Computed values

According to one-shot HSE06 on r²SCAN+rVV10 orbitals and geometries, a freestanding (111)-oriented monoclinic ZrO₂ (P21/c) thin film with a thickness of 5 cation layers (double-sided H₂O adsorption, 1 per side per 49 Å² cell) (remark: not checked against measurements; sensitive to the arrangement of H; the k-mesh can miss a band edge) has an ionisation energy (mean of both faces) of 7.75 eV, an electron affinity (mean of both faces) of 2.28 eV and a calculated band gap (counting any surface states) of 5.47 eV.
At the r²SCAN+rVV10 level, a freestanding (101)-oriented tetragonal Hf₀.₅Zr₀.₅O₂ (P42/nmc) thin film with a thickness of 5 cation layers (indexing cell: 3.6 × 3.6 × 5.2 Å, cation order: alternating Hf/Zr planes, biaxial strain: +3%, adsorbates: none) (remark: the same calculation in HSE06 missed its lab check; it may have no barrier to the lower form; only metastable; the k-mesh can miss a band edge) shows an ionisation energy (from the bulk band edge, polarization's positive face) of 7.36 eV and an ionisation energy (from the bulk band edge, polarization's negative face) of 7.48 eV.